{"formula": "LuCuO2", "sg": "P6_3/mmc", "case": "Sr_Lu, 1 in every 8 substituted", "xc": "DFT-r2SCAN", "cell length a [Å]": 3.462, "cell parameter along the c axis [Å]": 11.43, "average bond length at the dopant site (6 nearest neighbors) [Å]": 2.432, "ΔV_atom/V_atom [%]": 2.446}
{"formula": "TlMnAlF6", "sg": "P312", "case": "neutral He interstitial, 27-atom cell, from the pure elements", "xc": "DFT-PBEsol", "ΔEf [eV]": 0.1}
{"formula": "rhombohedral LaNiO3 (11-20)", "case": "film thickness 8.1 Å", "xc": "DFT-HSE06", "total magnetic moment per atom [μ_B/atom]": 0.2}
{"formula": "V4CrMn (110)", "sg": "P4/mmm", "case": "film thickness 4.1 Å", "xc": "DFT (LDA)", "N(E) within ~0.2 eV of EF [states/eV per atom]": 1.714}
{"formula": "ordered Ge0.75Si0.25", "sg": "I-42d", "xc": "DFT-r2SCAN", "E_form [eV atom⁻¹]": 0.0}
{"formula": "RhPtPd4", "sg": "C2/m", "xc": "TM", "N(E) within ~0.4 eV of EF [states/eV per atom]": 1.811}
{"formula": "InSbSe3", "case": "Pb substituting for In in a sheet, 1 in 4", "xc": "TPSS", "remark": "doubtful", "WF [eV]": 5.3}
{"formula": "Co2HfSi2", "sg": "I4/mmm", "case": "Ca substituting for Hf, 1 in 5", "xc": "DFT-PBEsol", "N(E) within ~0.4 eV of EF [states/eV per atom]": 0.546}
{"formula": "KNdS2", "sg": "R-3m", "xc": "BEEF-vdW", "largest local spin magnetic moment μ_spin [μB]": 2.977}
{"formula": "NiCuSb2", "sg": "P-3m1", "case": "(10-10) surface, 14.0 Å film", "xc": "DFT (LDA)", "WF [eV]": 4.7}
{"formula": "NaBeSb (11-20)", "sg": "P6_3/mmc", "case": "film thickness 6.2 Å", "xc": "DFT-HSE06", "average nearest-neighbour interatomic distance [Å]": 2.553, "slab thickness between the outermost nuclei [Å]": 4.591, "closest atom–atom distance [Å]": 2.254}
{"formula": "W5Mo", "sg": "C2/m", "xc": "DFT-HSE06", "N(E) within ~0.2 eV of EF [states/eV per atom]": 0.341}
{"formula": "Au4CuGa (010)", "sg": "Cmmm", "case": "film thickness 10.9 Å", "xc": "DFT-r2SCAN", "WF [eV]": 4.9}
{"formula": "ScBr3", "sg": "R-3", "case": "2D slab, thickness of 4 layers", "xc": "r²SCAN+SOC", "electron affinity [eV]": 4.2}
{"formula": "TaWMo2C4 (11-20)", "sg": "P3m1", "case": "film thickness 7.3 Å", "xc": "r²SCAN+SOC", "WF [eV]": 4.3}
{"formula": "Ga2Al2N3P", "sg": "R3m", "case": "Hg substituting for Al (3-fold site), 1 in 8", "xc": "DFT-r2SCAN", "energy of substitution [eV]": 3.1}
{"formula": "ordered Mg0.4Zn0.6S0.8Se0.2 (100)", "sg": "I-4m2", "case": "film thickness 5.8 Å", "xc": "DFT-r2SCAN", "electron affinity [eV]": 3.2}
{"formula": "Lu4Te3S4", "sg": "C2/m", "xc": "B1WC", "theoretical band gap [eV]": 2.1}
{"formula": "CaRh3O4", "sg": "Pm-3n", "xc": "PBEsol+DMFT", "largest long-lived d-shell local moment in the paramagnetic state [μB]": 0.206, "largest instantaneous d-electron local moment [μB]": 1.201}
{"formula": "Al3B5N5P3", "sg": "Cm", "case": "B_i×, cell size N_atoms = 32", "xc": "r²SCAN+D3(BJ)", "largest local spin magnetic moment μ_spin [μB]": 0.188}
{"formula": "TiV3C2AsP", "sg": "Cm", "xc": "DFT-HSE06", "remark": "doubtful: the average over energy may be far from the value at the Fermi level itself, and can even change the other way", "N(E) within ~0.4 eV of EF [states/eV per atom]": 0.287}
{"formula": "Ba2ZrPdO6", "sg": "Fm-3m", "xc": "PBE0", "theoretical widest band gap in the vicinity of the Fermi level [eV]": 3.541, "theoretical HOMO-LUMO energy gap ΔEHL [eV]": 3.541}
{"formula": "LaAlO3", "sg": "Imma", "case": "In_Al, 1 in every 12 substituted", "xc": "SevenNet-0 (machine-learned potential)", "energy of substitution [eV]": 5.1}
{"formula": "ordered In0.5Ga0.5As", "sg": "R-3m", "xc": "DFT-PBEsol", "N(E) within ~0.4 eV of EF [states/eV per atom]": 0.505}
{"formula": "Pt3TeS2Se3", "sg": "Cm", "xc": "HSE12", "remark": "doubtful", "theoretical band gap [eV]": 0.3}
{"formula": "CrRu2Zn", "sg": "P4/mmm", "case": "neutral Zn vacancy, 32-atom cell", "xc": "DFT-r2SCAN", "N(E) within ~0.4 eV of EF [states/eV per atom]": 0.846, "spin polarization near the Fermi level [%]": 42.78, "total spin moment per cell [μB]": 6.041, "largest local spin magnetic moment μ_spin [μB]": 2.093}
{"formula": "MoCo5", "sg": "P-62m", "xc": "EAM (force field)", "bulk modulus B0 [GPa]": 170}
{"formula": "HfNbNiSi2", "sg": "C2/m", "xc": "MACE-MPA-0 (machine-learned potential)", "V/N [Å^3/atom]": 15}
{"formula": "Sc2Pt4AlGe", "sg": "Amm2", "xc": "optB88-vdW", "N(E) within ~0.2 eV of EF [states/eV per atom]": 0.291}
{"formula": "Ba8Pt3Pd2", "sg": "C2/m", "xc": "HISS", "N(E) within ~0.4 eV of EF [states/eV per atom]": 0.442}
{"formula": "HfRhAs", "sg": "Pnma", "xc": "DFT-r2SCAN", "cell length a [Å]": 6.575, "lattice parameter b [Å]": 3.901, "cell parameter along the c axis [Å]": 7.567}
{"formula": "IrPt2Al3", "sg": "I4/mmm", "case": "V_Al× (next to 4 Al, 2 Ir and 6 Pt), cell size N_atoms = 24", "xc": "r²SCAN+D3(BJ)+SOC", "N(E) within ~0.4 eV of EF [states/eV per atom]": 0.217}